Computed values

Within B3LYP-D4/C-PCM, the first intermediate in the aqueous cleavage of the In-P bond of In(OH)2(H2O)-PH2 (a cluster model of InP) by HF (2 further explicit waters, etchant at 1 mol/L, a path on which the metal first binds the new group; at this point: with the bond whole and no new group other than water on the metal) is found to have a In-P distance (bond to the leaving group) of 2.702 Å.